Computed values

When a hexagonal CuInSc(10-10) slab (P-62m, hexagonal) (slab thickness = 19.0 Å) is calculated with HSE06 (remark: doubtful: it includes the strain energy of another functional's geometry), the surface energy is 1.49 J/m2.

We ran PBEsol on Al incorporated on the Mg sublattice (Al_{Mg}) in orthorhombic CuMgY (Pbcm, orthorhombic) (1 of 8 replaced) and found that its substitution energy is -0.71 eV.

When Cl incorporated on the Te sublattice (Cl_{Te}) in tetragonal CuFSrTe (P4/nmm, tetragonal) (1 of 8 replaced) is calculated with HSE06, the calculated widest gap near the Fermi level is 1.182 eV and the calculated gap between filled and empty levels is 0.000 eV.

When a hexagonal Co2Sn3(0001) slab (P6_3/mmc, hexagonal) (slab thickness = 18.9 Å) is calculated with optB88-vdW, the density of states within about 0.2 eV of the Fermi level is 0.730 states/eV per atom.

We ran TM on an orthorhombic CGeSi2(100) slab (Fmm2, orthorhombic) (slab thickness = 7.0 Å) (remark: doubtful: it includes the strain energy of another functional's geometry) and found that its surface energy is 1.18 J/m2.

When a tetragonal HfSi2Ti2(101) slab (P4/mbm, tetragonal) (slab thickness = 6.0 Å) is calculated with PBEsol, the work function is 3.65 eV.

When hexagonal B4C4Li3Na (P-6m2, hexagonal) is calculated with WC, the density of states within about 0.4 eV of the Fermi level is 0.047 states/eV per atom.

When a (100) thin film of Ca3Mg2Zn2 (thickness: approx. 11 Å, indexing: ordered cell, substitution: Al for outermost Mg) is calculated with HSE06, the density of states within about 0.2 eV of the Fermi level is 0.590 states/eV per atom.